Computed values

## AuNa2As (space group Cmcm, No. 63)
DFT-r2SCAN results
density: 5.88 g/cm³
energy above competing phases: -76 meV/atom
cohesive energy: 2.70 eV/atom

## V2TaTiO9I (space group P4/n, No. 85)
r2SCAN+rVV10 results
density: 4.58 g/cm³
energy above competing phases: 72 meV/atom
cohesive energy: 6.23 eV/atom

## Ca5Ge4 (space group Pnma, No. 62)
DFT-r2SCAN results
density: 3.46 g/cm³
energy above competing phases: 37 meV/atom
cohesive energy: 3.60 eV/atom
states at Fermi level: 0.65 per eV per atom

## Os2Ga5Si (space group Cmm2)
DFT-r2SCAN results
density: 9.00 g/cm³
energy above competing phases: 70 meV/atom
cohesive energy: 4.63 eV/atom
states at Fermi level: 0.05 per eV per atom

## Si5O9Te (space group P21)
DFT-r2SCAN results
density: 2.80 g/cm³
energy above competing phases: 44 meV/atom
cohesive energy: 6.10 eV/atom

## WTi3Ge4Sb4 (space group P4mm, No. 99)
DFT-r2SCAN results
density: 8.25 g/cm³
energy above competing phases: 41 meV/atom
cohesive energy: 4.28 eV/atom
states at Fermi level: 0.35 per eV per atom

## Al2CuLiS4 (space group Pmn21, No. 31)
DFT-r2SCAN results
density: 2.76 g/cm³
energy above competing phases: 16 meV/atom
cohesive energy: 4.27 eV/atom

## LiMgPdSn-type CoFeMnSi
DFT-r2SCAN results
density: 7.63 g/cm³
energy above competing phases: 71 meV/atom
cohesive energy: 4.63 eV/atom
states at Fermi level: 0.30 per eV per atom

## Ti2Cs2O5 (space group C2/m, No. 12)
DFT-r2SCAN results
density: 4.54 g/cm³
energy above competing phases: -16 meV/atom
cohesive energy: 5.67 eV/atom

## Cu2KSiS4 (space group Pbcm, No. 57)
DFT-r2SCAN results
density: 2.84 g/cm³
energy above competing phases: 63 meV/atom
cohesive energy: 3.87 eV/atom

## In4Pd25Mo3 (space group Pm-3m, No. 221)
DFT-r2SCAN results
density: 11.51 g/cm³
energy above competing phases: 35 meV/atom
cohesive energy: 4.29 eV/atom
states at Fermi level: 0.38 per eV per atom

## Pt2PdCo2 (space group Cmmm, No. 65)
DFT-r2SCAN results
density: 14.93 g/cm³
energy above competing phases: 10 meV/atom
cohesive energy: 5.10 eV/atom
states at Fermi level: 0.69 per eV per atom

## Sc2HgB3 (space group P-3m1)
DFT-r2SCAN results
density: 6.89 g/cm³
cohesive energy: 5.25 eV/atom
states at Fermi level: 0.446 per eV per atom

## Ta5AuBiAg5Cs12Te20Se4 (space group F222, No. 22)
DFT-r2SCAN results
density: 5.28 g/cm³
energy above competing phases: 68 meV/atom
cohesive energy: 3.36 eV/atom

## In2ONF (space group Ibca, No. 73)
r2SCAN+rVV10 results
density: 6.74 g/cm³
energy above competing phases: 63 meV/atom
cohesive energy: 4.18 eV/atom

## ErLaO3 (space group P3m1, No. 156)
DFT-r2SCAN results
density: 7.99 g/cm³